Crystal, System, Theory, Remark, C_Q(¹⁷O) [MHz], η (EFG)
"amorphous mixed oxide of indium, gallium and zinc in the atomic proportions 4:1:1", "O atom (bonded to 3 In; 3.80 Å from the defect) at an O vacancy (charge 0; the missing O was bonded to 4 In; nearest metals In at 1.8 Å, In at 2.0 Å, In at 2.4 Å, In at 2.7 Å and In at 3.6 Å)", r2SCAN, such values missed their lab check; a learned potential made the glass; it may ionize in a larger cell, 5.80, 0.16